Simulation summary

formula & space group & functional & result \\
\hline
Mo6PtIr & Pm-3, No. 200 & PET-OMAD-S (machine-learned potential) & Voigt–Reuss–Hill shear modulus 96.39 GPa; E_Hill 258.8 GPa; c11 475.6 GPa; c12 172.9 GPa; c44 70.68 GPa; Poisson's ratio (Voigt–Reuss–Hill average) 0.343 \\
Mg2LaTaO6 & C2/m & DFT-PBEsol & Voigt–Reuss–Hill shear modulus 42.65 GPa; E_Hill 115.7 GPa; Poisson's ratio (Voigt–Reuss–Hill average) 0.356; longitudinal sound speed in the polycrystalline material 5.753 km s⁻¹; vt (polycrystal) 2.718 km s⁻¹ \\
GaAl6P7 & I-4m2, No. 119 & PET-OMat-S (machine-learned potential) & Voigt–Reuss–Hill shear modulus 47.82 GPa; E_Hill 119.9 GPa; c11 153.6 GPa; c12 30.71 GPa; c13 58.89 GPa; c33 124.8 GPa \\
InAsSnS & R3m, No. 160 & PET-OMat-S (machine-learned potential) & Voigt–Reuss–Hill shear modulus 14.20 GPa; E_Hill 36.63 GPa; c11 70.22 GPa; c12 46.81 GPa; c13 11.08 GPa; c33 28.69 GPa \\
Y2Se2S & P-1, No. 2 & PET-OMat-S (machine-learned potential) & Voigt–Reuss–Hill shear modulus 28.13 GPa; E_Hill 69.31 GPa; frequency of the highest optical mode at Γ in the computed cell 269.1 cm-1; excess enthalpy over a mechanical mixture of C2/m Y2Se3 and C2/m Y2S3 -1.245 meV/atom; Poisson's ratio (Voigt–Reuss–Hill average) 0.232; longitudinal sound speed in the polycrystalline material 4.301 km s⁻¹ \\
La2Au4ZnGaIn2 & C222 & MACE-MPA-0 (machine-learned potential) & Voigt–Reuss–Hill shear modulus 13.75 GPa; E_Hill 38.89 GPa; Poisson's ratio (Voigt–Reuss–Hill average) 0.414; longitudinal sound speed in the polycrystalline material 3.018 km s⁻¹; vt (polycrystal) 1.153 km s⁻¹; Debye characteristic temperature from elastic data 137.0 K \\
Rb3CrO3F3 & R3, No. 146 & DFT-PBEsol & Voigt–Reuss–Hill shear modulus 11.32 GPa; E_Hill 30.44 GPa; c11 49.80 GPa; c12 28.84 GPa; c13 24.05 GPa \\
BaPtSn2 & R-3m & MACE-MPA-0 (machine-learned potential) & Voigt–Reuss–Hill shear modulus 21.08 GPa; E_Hill 55.45 GPa; c11 108.7 GPa; c12 43.26 GPa; c13 31.43 GPa; c33 53.82 GPa \\